Calculated properties

Compound & Space group & Case & Theory & Result \\
\hline
Ta2O5 & Cmmm & (010) surface, 6.6 Å film & DFT-PBE & ionisation energy 5.61 eV \\
bcc iron & Im-3m, no. 229 & (001) surface plane, 5.7 Å film & DFT (LDA) & net spin moment 2.71 Bohr magnetons per atom \\